r2SCAN meta-GGA predicts that AcFeTh$_{2}$N$_{5}$ [I4/mcm] has an electronic density of states at the Fermi level N(E$_{F}$) of 0.22 per eV per atom.
r2SCAN meta-GGA gives calcium nitride fluoride [Fd$\bar{3}$m] a size of the N NMR quadrupolar coupling C$_{Q}$ of 0.542 MHz, a highest pure quadrupole resonance frequency of nitrogen of 0.407 MHz, a V$_{zz}$ at the F nucleus of 1.65 ×10²¹ V/m² and an asymmetry parameter of the electric field gradient at F of 0.00.
r2SCAN meta-GGA predicts that FrLiMnSe$_{2}$ [I$\bar{4}$m2] has an AFM–PM transition temperature T$_{N}$ of 151 K, a magnetic transition temperature (MFA) of 360 K, a Curie–Weiss θ of -346 K, a magnon bandwidth W of 40 meV and a spin-wave velocity v$_{sw}$ (maximum) of 18 km/s.
r²SCAN+rVV10 shifted to the HSE06 gap predicts that BaMg$_{2}$Bi$_{2}$ [I4/mmm] has a calculated absorption onset relative to the band gap of 0.71 eV, a direct absorption onset at α = 10 μm⁻¹ of 1.96 eV and an ideal solar cell efficiency η (thickness L = 0.5 μm, direct absorption) of 10.5 %.